Simulation summary

Stillinger-Weber (force field) run on Zn2SeTe [P3m1, trigonal] finished: lowest optical phonon at the zone centre (negative if imaginary) = 76.21 cm⁻¹
MACE-MPA-0 (machine-learned potential) run on ScZnAlO4 [R3m, rhombohedral] finished: lowest optical phonon at the zone centre (negative if imaginary) = 86.61 cm⁻¹